Calculated properties

Lu3As2Se [Immm, No. 71]
functional: DFT (r2SCAN)
net magnetic moment: 0.00 μB/atom

RaIn4Te7 [Pc]
functional: DFT (r2SCAN)
net magnetic moment: 0.00 μB/atom

LiMgIn3P4 [I222]
functional: DFT (r2SCAN)
electronic permittivity by r2SCAN: 8.69

ullmannite-type IrBiTe, (210) surface plane
functional: r²SCAN+rVV10
surface energy: 1.17 J/m2

rock-salt YN
functional: HSE06, with r²SCAN's spin-orbit correction
theoretical band gap in the photodiode: 1.06 eV

Nb19Ge5 [P2/m, No. 10]
functional: DFT (r2SCAN)
density: 8.54 g/cm³
energy above competing phases: 20 meV/atom
cohesive energy: 6.20 eV/atom
states at Fermi level: 1.02 per eV per atom

Sn2Ag2Te3 [R-3m, No. 166]
functional: hybrid DFT (HSE06)
theoretical band gap: 0.76 eV

Lu4C3 [I-43d, No. 220]
functional: r²SCAN+rVV10
net magnetic moment: 0.00 μB/atom

Al2Si2O7 [Fdd2, No. 43]
functional: DFT (r2SCAN)
lattice thermal conductivity along a at 300 K by the Boltzmann equation in r2SCAN: 18.24 W/(m K)
lattice thermal conductivity along b at 300 K by the Boltzmann equation in r2SCAN: 20.89 W/(m K)
lattice thermal conductivity along c at 300 K by the Boltzmann equation in r2SCAN: 26.04 W/(m K)
free path beyond which half of the heat is carried at 300 K by the Boltzmann equation in r2SCAN: 153.0 nm
mean lattice thermal conductivity with one isotope of each element at 300 K by the Boltzmann equation in r2SCAN: 21.77 W/(m K)
share of the heat-carrying phonons' scattering that is by four-phonon collisions at 300 K by the Boltzmann equation in r2SCAN: 5.3 %

NbSnBaKO6 [F-43m, No. 216]
functional: DFT (r2SCAN)
shear modulus: 108 GPa
Young's modulus: 268 GPa

AlSi3C3N [P3m1, No. 156]
functional: DFT (r2SCAN)
formation energy: -0.60 eV/atom

rutile-type ZrO2 [P42/mnm]
functional: r²SCAN with independent particles and G0W0's gap
Abbe number: 40.4
spread of the onset of absorption between polarisations: 0.10 eV
electronic permittivity by independent particles: 4.12
limiting solar efficiency of a film 500 nm thick: 0.0 %
absorption coefficient at 230 nm: 0.00 per μm
measured: ZrO2 (phase not stated): electronic permittivity = 4.8 (refractive index squared)

GePS [Pnma, No. 62]
functional: hybrid DFT (HSE06)
theoretical least direct gap: 1.47 eV

NbYO4 [P2/c, No. 13]
functional: r²SCAN+rVV10
shear modulus: 71 GPa
Young's modulus: 188 GPa

AlZn6Cu6 [Fmm2, No. 42]
functional: DFT (r2SCAN)
density: 8.03 g/cm³
energy above competing phases: 14 meV/atom
cohesive energy: 2.89 eV/atom
states at Fermi level: 0.15 per eV per atom

V2SiO4 [Fd-3m], temperature: 300
functional: Boltzmann equation in r²SCAN+U
mean width of the phonons, as a share of their frequency, at 300 K by the Boltzmann equation in r2SCAN+U: 0.70 %
share of the lattice thermal conductivity that is tunnelling between modes at 300 K by the Boltzmann equation in r2SCAN+U: 1.65 %

BaZnSb2 [I4/mmm]
functional: r²SCAN+rVV10
bulk modulus: 44 GPa

K6Mg3As4S12 [I-43d], (110) surface
functional: DFT (r2SCAN)
ionization energy: 4.54 eV

RaSiI [I-4, No. 82]
functional: DFT (r2SCAN)
formation energy: -1.16 eV/atom

Mg2Ti3O8 [P-1], gap: G0W0, wavelength: 589, thickness: 500
functional: an independent-particle absorption spectrum (r²SCAN, shifted to G0W0's gap)
theoretical height of the onset of absorption above the band gap: 0.17 eV
refractive index at 589 nm: 2.08
birefringence at 589 nm: 0.217

double perovskite MoVSr2O6, (111) surface plane
functional: DFT (r2SCAN)
surface energy: 1.62 J/m2

VNb4O5 [P4mm, No. 99]
functional: r²SCAN+U
density: 6.81 g/cm³
energy above competing phases: 64 meV/atom
states at Fermi level: 0.32 per eV per atom

Zr3YKCs8Sb8 [C2, No. 5]
functional: DFT (r2SCAN)
theoretical Kane energy of the transition across the least direct gap: 0.00 eV

ZnAg2GeTe4 [Pc, No. 7]
functional: HSE06+D3
net magnetic moment: 0.00 μB/atom